At the r2SCAN level, substitutional N on the O site in amorphous In-Zn-O (In:Zn = 2:1) (charge -1, as a nitride ion, with N bonded to Zn at 1.91 Å, Zn at 1.98 Å, In at 2.08 Å, In at 2.11 Å) (remark: a learned potential made the glass) shows a highest harmonic wavenumber of the defect's atoms, with the host held of 678 cm-1 and a Bader charge of that N of -1.52 e.

At the r2SCAN level, one absorbed water molecule (undissociated or split into a hydroxyl pair) in amorphous InGaZnO4 at a reduced mass density of 5.24 g/cm³ (charge 0, as two hydroxyls, with O bonded to Zn at 2.04 Å, In at 2.15 Å, In at 2.61 Å, and O bonded to Zn at 1.90 Å, Zn at 2.00 Å) (remark: a learned potential made the glass) shows a highest harmonic wavenumber of the defect's atoms, with the host held of 3773 cm-1 and a mean Bader charge of that O of -1.25 e.

According to r2SCAN, substitutional F at the O site in amorphous Ga2O3 (defect charge +1, fluoride anion with Ga–F bonds of 1.88 Å and 1.96 Å) (remark: a learned potential made the glass) has a highest harmonic wavenumber of the defect's atoms, with the host held of 495 cm-1 and a Bader charge of that F of -0.78 e.

According to r2SCAN, F on O's site in amorphous In-Ga-Zn oxide (In:Ga:Zn = 1:3:2) (charge +1, as a fluoride ion, with F bonded to Ga at 2.06 Å, Zn at 2.12 Å, Zn at 2.17 Å, Zn at 2.43 Å) (remark: a learned potential made the glass) has a highest harmonic wavenumber of the defect's atoms, with the host held of 350 cm-1 and a Bader charge of that F of -0.81 e.

At the r2SCAN level, substitutional F on the O site in amorphous In-Ga-O (In:Ga = 1:5) (defect charge +1, fluoride anion with Ga–F bonds of 1.87 Å and 1.94 Å) (remark: a learned potential made the glass) shows a highest harmonic wavenumber of the defect's atoms, with the host held of 519 cm-1 and a Bader charge of that F of -0.79 e.

At the r2SCAN level, interstitial F in non-crystalline Ga-Zn oxide of metal ratio Ga:Zn = 5:1 (defect charge -1, fluoride anion with Ga–F bonds of 1.96 Å and 2.06 Å) (remark: a learned potential made the glass) shows a highest harmonic wavenumber of the defect's atoms, with the host held of 387 cm-1 and a Bader charge of that F of -0.80 e.

According to r2SCAN, substitutional F on the O site in amorphous In-Ga-O (In:Ga = 1:1) (defect charge +1, fluoride anion with Ga–F bonds of 1.98 Å and 2.07 Å) (remark: a learned potential made the glass) has a highest harmonic wavenumber of the defect's atoms, with the host held of 320 cm-1 and a Bader charge of that F of -0.80 e.

At the r2SCAN level, interstitial O in non-crystalline In-Ga oxide of metal ratio In:Ga = 2:1 (charge -2, as an oxide ion, with O bonded to Ga at 1.94 Å, In at 2.19 Å, In at 2.35 Å, In at 2.35 Å) (remark: a learned potential made the glass) shows a highest harmonic wavenumber of the defect's atoms, with the host held of 504 cm-1 and a Bader charge of that O of -1.31 e.